DFT results

PdNiGe (P4/nmm), Cr substituting for Ge, 1 in 8; r2SCAN meta-GGA; density of states within about 0.4 eV of the Fermi level 0.354 states/eV per atom; spin polarisation near the Fermi level 41.81 %; net spin moment of the cell 3.558 μB; largest spin moment on one atom 3.295 μB
MgLaGa2Al (I-4m2), neutral vacant Mg site, periodic cell with 25 atoms; OFR2; density of states within about 0.4 eV of the Fermi level 0.407 states/eV per atom